PBE+D3(BJ) gives W4Se7Te in Pm (+0.8% biaxial strain in the (001) plane) a mean atomic volume of 20.7 A^3/atom.
r2SCAN meta-GGA predicts that hexagonal TaN in #194 (fixed MoN cell) has a N(E) within ~0.2 eV of EF of 0.255 states/eV per atom.
DFT (PBEsol) predicts that tetragonal WGe₂ in #139 (+1% isotropic strain within the (100) plane) has a N(E) within ~0.2 eV of EF of 0.299 states/eV per atom, a Fermi velocity averaged over the Fermi surface of 4.764 10⁵ m/s, an E(ε) − E(0) of 3.326 meV/atom and a mean in-plane stress σ∥ (positive = tensile) of 3.652 GPa.
HSE03 predicts that rhombohedral ordered Sc₀.₅In₀.₅N in #166 (-4.5% [0001] uniaxial strain, lateral dimensions fixed) has a theoretical lowest direct bandgap of 3.866 eV.
Experiment gives GaP (F-43m) a smallest direct gap of 2.89 eV (zincblende, 0 K). GW (G₀W₀@PBE) gives zinc-blende GaP in #216 a theoretical lowest direct bandgap of 2.753 eV.
vdW-DF-C09 gives zinc-blende CdSe in F-43m (-1.5% uniaxial strain along [001]) a lowest optical-branch frequency at the BZ center (negative for an imaginary mode) of 177.6 cm⁻¹.
DFT-LDA gives a sheet of CoO2 a N(E) within ~0.2 eV of EF of 0.796 states/eV per atom.
r2SCAN meta-GGA predicts that Zr2HfO6 in I4/mmm has a mass per unit volume of 7.752 g/cm3, a nearest-neighbor distance averaged over all atoms of 2.193 angstrom, a unit-cell edge length a of 3.586 angstrom, a lattice parameter c of 15.22 angstrom and a mean distance between the hafnium site and the 8 closest atoms of 2.187 angstrom.
DFT (PBEsol) predicts that rhombohedral Al₂O₃ in #148 (+1% uniaxial deformation along [0001]) has a directionally averaged hole effective mass (harmonic mean) of 2.041 m_e, an E(ε) − E(0) of 0.776 meV/atom and a uniaxial stress σ (positive in tension) of 3.153 GPa.
SevenNet-0 (machine-learned potential) predicts that monoclinic Si₂GeO₆ in #5 (+0.75% isotropic strain within the (001) plane) has a mean atomic volume of 13.9 A^3/atom.
PBE+D3(BJ) predicts that trigonal Bi₂Se in #164 (+2.4% uniaxial deformation along [112̄0]) has a uniaxial stress σ (positive in tension) of 0.903 GPa.
PET-OMat-S (machine-learned potential) gives trigonal PbSi₂C₂Sn in #156 (remark: without LO-TO splitting) a highest phonon wavenumber at q = 0 (without LO–TO splitting) of 834 cm⁻¹.